{"formula": "diamond(100)-(2×1), with one H on each dimer atom", "case": "recoil ejection of H from the surface, outermost H atom with 1 H-C bond to the surface, 4.908 eV recoil along the outward surface normal, 1.01 nm² cell, 0 K, single trajectory", "xc": "r2SCAN molecular dynamics", "H height change z(1.88 fs) − z(0) [angstrom]": 0.53, "H height change z(4.46 fs) − z(0) [angstrom]": 1.05, "H height change z(8.46 fs) − z(0) [angstrom]": 1.56, "H height change z(14.17 fs) − z(0) [angstrom]": 2.07}